Crystal  Symmetry  System  Theory  Remark  Result
GaN  -  O_{N}-Fᵢ complex, defect charge of 0  r2SCAN  such values missed their lab check, which had only other elements  initial-state Ga 2p binding-energy shift from the perfect crystal (mean over 2 atoms 1.9 Å from the defect's centre) 0.25 eV; initial-state Ga 2p binding-energy shift from the perfect crystal (one atom 2.1 Å from the defect's centre) 0.43 eV; initial-state Ga 2p binding-energy shift from the perfect crystal (one atom 2.9 Å from the defect's centre) 0.05 eV; initial-state Ga 2p binding-energy shift from the perfect crystal (mean over 2 atoms 3.1 Å from the defect's centre) -0.10 eV; initial-state Ga 2p binding-energy shift from the perfect crystal (one atom 3.2 Å from the defect's centre) -0.01 eV; initial-state Ga 2p binding-energy shift from the perfect crystal (one atom 3.6 Å from the defect's centre) 0.01 eV
β-Ga2O3  C2/m  Ge on Ga's site next to a vacancy of Ga, charge -2, on the Ga site with 4 O at 1.84 to 1.87 Å  r2SCAN  such values missed their lab check, which had only other elements  initial-state Ga 2p binding-energy shift from the perfect crystal (mean over 3 atoms 2.8 Å from the defect's centre) -0.62 eV; initial-state Ga 2p binding-energy shift from the perfect crystal (one atom 2.9 Å from the defect's centre) -0.62 eV; initial-state Ga 2p binding-energy shift from the perfect crystal (mean over 3 atoms 3.4 Å from the defect's centre) -0.56 eV; initial-state Ga 2p binding-energy shift from the perfect crystal (mean over 2 atoms 5.0 Å from the defect's centre) -0.88 eV
zinc-blende GaAs  F-43m  B on Ga's site next to a vacancy of Ga, charge -3  r2SCAN  such values missed their lab check, which had only other elements; one k-point can split like atoms by about 0.3 eV  initial-state Ga 2p binding-energy shift from the perfect crystal (mean over 2 atoms 3.2 Å from the defect's centre) -0.71 eV; initial-state Ga 2p binding-energy shift from the perfect crystal (mean over 2 atoms 3.3 Å from the defect's centre) -0.71 eV; initial-state Ga 2p binding-energy shift from the perfect crystal (mean over 2 atoms 4.4 Å from the defect's centre) -0.79 eV; initial-state Ga 2p binding-energy shift from the perfect crystal (mean over 4 atoms 5.2 Å from the defect's centre, the lower in value of 2 sorts there) -0.80 eV; initial-state Ga 2p binding-energy shift from the perfect crystal (mean over 2 atoms 5.2 Å from the defect's centre, the higher in value of 2 sorts there) -0.42 eV
monoclinic InGaZnO₄  P2/m  point defect Hf_{Ga}, Ga/Zn row ordering, q = +1  r2SCAN  such values missed their lab check, which had only other elements  initial-state Ga 2p binding-energy shift from the perfect crystal (one atom 3.2 Å from the defect's centre) 0.55 eV; initial-state Zn 2p binding-energy shift from the perfect crystal (mean over 2 atoms 3.3 Å from the defect's centre) 0.53 eV; initial-state Ga 2p binding-energy shift from the perfect crystal (mean over 2 atoms 3.4 Å from the defect's centre) 0.35 eV; initial-state Zn 2p binding-energy shift from the perfect crystal (mean over 4 atoms 3.4 Å from the defect's centre) 0.39 eV; initial-state In 3d binding-energy shift from the perfect crystal (one atom 3.7 Å from the defect's centre) 0.32 eV